Calculated properties

vacuum-separated HfO2 (001) slab containing 2 cation planes and constructed from the non-centrosymmetric orthorhombic structure (space group Pca2_1), 2 adsorbed H2O per face in a 26 Å² cell, negative face given 1 H⁺ taken from the positive face, polar direction c; r²SCAN+rVV10 (remark: not checked against measurements); spacing between cation layers 1 and 2 (counted from the polarization's positive face) 2.500 Å